Calculated properties

ordered MgZr₀.₅Ti₀.₅ in #99
functional: DFT (r2SCAN)
ρλ perpendicular to the c-axis: 14.93 10⁻¹⁶ Ω m²
ρ_0 × λ (∥ c): 41.25 10⁻¹⁶ Ω m²

Rh₂BaSi in #166
functional: DFT (r2SCAN)
ρλ perpendicular to the c-axis: 17.34 10⁻¹⁶ Ω m²
ρ_0 × λ (∥ c): 30.72 10⁻¹⁶ Ω m²

RuNb₂N in #187
functional: DFT-PBEsol
ρλ perpendicular to the c-axis: 6.217 10⁻¹⁶ Ω m²
ρ_0 × λ (∥ c): 13.00 10⁻¹⁶ Ω m²

GaIrSr₂N in #123
functional: DFT-PBEsol
ρλ perpendicular to the c-axis: 14.20 10⁻¹⁶ Ω m²
ρ_0 × λ (∥ c): 8.620 10⁻¹⁶ Ω m²
polycrystalline Poisson's ratio ν (Hill average): 0.307
longitudinal sound velocity v_l (polycrystalline): 4.146 km s⁻¹
S-wave velocity of the polycrystalline material: 2.189 km s⁻¹
Debye characteristic temperature from elastic data: 261.6 K

La2NiSi in R3m
functional: DFT-PBEsol
ρλ perpendicular to the c-axis: 22.07 10⁻¹⁶ Ω m²
polycrystalline Poisson's ratio ν (Hill average): 0.226
longitudinal sound velocity v_l (polycrystalline): 3.837 km s⁻¹
S-wave velocity of the polycrystalline material: 2.283 km s⁻¹
Debye characteristic temperature from elastic data: 271.0 K

Y2CoCuC in P4/mmm
functional: DFT-PBEsol
ρλ perpendicular to the c-axis: 19.70 10⁻¹⁶ Ω m²
ρ_0 × λ (∥ c): 10.95 10⁻¹⁶ Ω m²
polycrystalline Poisson's ratio ν (Hill average): 0.279
longitudinal sound velocity v_l (polycrystalline): 5.722 km s⁻¹
S-wave velocity of the polycrystalline material: 3.170 km s⁻¹
Debye characteristic temperature from elastic data: 408.9 K

AlNb₂C in #160
functional: DFT-PBEsol
ρλ perpendicular to the c-axis: 9.407 10⁻¹⁶ Ω m²
ρ_0 × λ (∥ c): 42.63 10⁻¹⁶ Ω m²

MoAs in #129
functional: DFT-PBEsol
ρλ perpendicular to the c-axis: 8.555 10⁻¹⁶ Ω m²
ρ_0 × λ (∥ c): 10.47 10⁻¹⁶ Ω m²

InAg₂Ta in #99
functional: DFT (r2SCAN)
ρλ perpendicular to the c-axis: 13.09 10⁻¹⁶ Ω m²
ρ_0 × λ (∥ c): 20.40 10⁻¹⁶ Ω m²

Zr₂CO in #166, at 2 GPa
functional: DFT-PBEsol
ρλ perpendicular to the c-axis: 8.988 10⁻¹⁶ Ω m²
ρ_0 × λ (∥ c): 23.61 10⁻¹⁶ Ω m²

AgPd₂Zr in #139
functional: DFT (r2SCAN)
ρλ perpendicular to the c-axis: 14.29 10⁻¹⁶ Ω m²
ρ_0 × λ (∥ c): 15.16 10⁻¹⁶ Ω m²

GaNiTi in #107
functional: optPBE-vdW
ρλ perpendicular to the c-axis: 13.42 10⁻¹⁶ Ω m²
ρ_0 × λ (∥ c): 9.425 10⁻¹⁶ Ω m²

NbZrSe₄ in #119
functional: DFT-PBEsol
ρλ perpendicular to the c-axis: 21.19 10⁻¹⁶ Ω m²
ρ_0 × λ (∥ c): 41.62 10⁻¹⁶ Ω m²
polycrystalline Poisson's ratio ν (Hill average): 0.208
longitudinal sound velocity v_l (polycrystalline): 4.481 km s⁻¹
S-wave velocity of the polycrystalline material: 2.720 km s⁻¹
Debye characteristic temperature from elastic data: 316.2 K

Cu₂Sc in #191
functional: DFT (r2SCAN)
ρλ perpendicular to the c-axis: 7.468 10⁻¹⁶ Ω m²
ρ_0 × λ (∥ c): 15.11 10⁻¹⁶ Ω m²

AuAs in #139
functional: DFT (r2SCAN)
ρλ perpendicular to the c-axis: 7.012 10⁻¹⁶ Ω m²
ρ_0 × λ (∥ c): 69.21 10⁻¹⁶ Ω m²

CuRh in #166
functional: DFT-PBEsol
ρλ perpendicular to the c-axis: 4.752 10⁻¹⁶ Ω m²
ρ_0 × λ (∥ c): 5.339 10⁻¹⁶ Ω m²

CuNi₂Zr in #123, on the lattice of TiNi2Cu
functional: DFT (r2SCAN)
ρλ perpendicular to the c-axis: 12.42 10⁻¹⁶ Ω m²
ρ_0 × λ (∥ c): 26.82 10⁻¹⁶ Ω m²

ZrAuCu in P-6m2
functional: r2SCAN+rVV10
ρλ perpendicular to the c-axis: 13.85 10⁻¹⁶ Ω m²
ρ_0 × λ (∥ c): 8.383 10⁻¹⁶ Ω m²

InZr₅ in #189
functional: DFT-PBEsol
ρλ perpendicular to the c-axis: 22.35 10⁻¹⁶ Ω m²
ρ_0 × λ (∥ c): 20.32 10⁻¹⁶ Ω m²
polycrystalline Poisson's ratio ν (Hill average): 0.303
longitudinal sound velocity v_l (polycrystalline): 4.784 km s⁻¹
S-wave velocity of the polycrystalline material: 2.544 km s⁻¹
Debye characteristic temperature from elastic data: 301.6 K

NiIr₂Zr in #123
functional: BEEF-vdW
ρλ perpendicular to the c-axis: 7.967 10⁻¹⁶ Ω m²
ρ_0 × λ (∥ c): 11.24 10⁻¹⁶ Ω m²

ZnLaAsN in #160
functional: DFT (r2SCAN)
ρλ perpendicular to the c-axis: 15.87 10⁻¹⁶ Ω m²
ρ_0 × λ (∥ c): 21.50 10⁻¹⁶ Ω m²

CaLaIr in P3m1, on the lattice of SrLaIr
functional: DFT-PBEsol
ρλ perpendicular to the c-axis: 44.15 10⁻¹⁶ Ω m²
ρ_0 × λ (∥ c): 35.78 10⁻¹⁶ Ω m²

AgVZr in #129
functional: DFT-PBEsol
ρλ perpendicular to the c-axis: 9.864 10⁻¹⁶ Ω m²
ρ_0 × λ (∥ c): 18.50 10⁻¹⁶ Ω m²
polycrystalline Poisson's ratio ν (Hill average): 0.376
longitudinal sound velocity v_l (polycrystalline): 4.636 km s⁻¹
S-wave velocity of the polycrystalline material: 2.069 km s⁻¹
Debye characteristic temperature from elastic data: 269.1 K

GeAs in I4mm
functional: DFT (LDA)
ρλ perpendicular to the c-axis: 7.752 10⁻¹⁶ Ω m²
ρ_0 × λ (∥ c): 48.24 10⁻¹⁶ Ω m²